## TiSi3C4 in P3m1, -3% [11-20] uniaxial strain
DFT (LDA) results
elastic strain energy: 12.33 meV atom⁻¹
stress along the uniaxial loading direction (positive for tension): -12.36 GPa

## YScTa2O8 in C2, (001) biaxial strain, ε_∥ = +1.5%, ε_⊥ = 0
DFT-PBE results
elastic strain energy: 4.670 meV atom⁻¹
average in-plane stress (tensile positive): 4.632 GPa